{"formula": "FeIr3", "sg": "P4/mmm", "case": "ε_biax = +3.6% in the (110) plane", "xc": "r2SCAN", "volume per atom [Å3/atom]": 14.5}
{"formula": "Rh2In3", "sg": "P-3m1", "xc": "PBEsol", "volume per atom [Å3/atom]": 18.9}
{"formula": "Rb2PdS2", "sg": "Immm", "case": "+1% [100] uniaxial strain", "xc": "PET-MAD-S 1.6 (machine-learned potential)", "volume per atom [Å3/atom]": 26.5}
{"formula": "Pt3Ni3Ge2Si", "sg": "P-62m", "xc": "SG4", "volume per atom [Å3/atom]": 13.1}
{"formula": "MAX-phase V2CGe", "xc": "revTPSS", "volume per atom [Å3/atom]": 11.5}
{"formula": "Sr4Ag3AuP2Sb2", "sg": "Imm2", "xc": "PBEsol", "volume per atom [Å3/atom]": 25.1}
{"formula": "ordered InP0.4As0.6", "sg": "Cm", "case": "under 3 GPa pressure", "xc": "r2SCAN", "volume per atom [Å3/atom]": 26.2}
{"formula": "AlBNP", "sg": "P3m1", "xc": "PET-MAD-S 1.6 (machine-learned potential)", "volume per atom [Å3/atom]": 11.5}
{"formula": "Hg4ZnS5", "sg": "I-4m2", "case": "+0.5% uniaxial strain along [100]", "xc": "r2SCAN", "volume per atom [Å3/atom]": 24.6}
{"formula": "Pb2CGe", "sg": "P3m1", "xc": "PBEsol", "volume per atom [Å3/atom]": 24.5}
{"formula": "TaPd6Al", "sg": "P4/mmm", "xc": "AM05", "volume per atom [Å3/atom]": 14.5}
{"formula": "Hg5Cu", "sg": "P4/mmm", "xc": "PET-MAD-S 1.6 (machine-learned potential)", "volume per atom [Å3/atom]": 22.7}
{"formula": "PbS2", "sg": "I4/mcm", "case": "+1.2% [100] uniaxial strain", "xc": "PBEsol", "volume per atom [Å3/atom]": 23.0}
{"formula": "WMoIrPt", "sg": "Pmmm", "xc": "optPBE-vdW", "volume per atom [Å3/atom]": 15.4}
{"formula": "AgCuZnSiSe4", "sg": "I-4", "xc": "r2SCAN+D3(BJ)-ATM", "volume per atom [Å3/atom]": 22.3}
{"formula": "InSiS3", "sg": "P-31m", "case": "ε_biax = -1% in the (0001) plane", "xc": "vdW-DF3-opt2", "volume per atom [Å3/atom]": 21.4}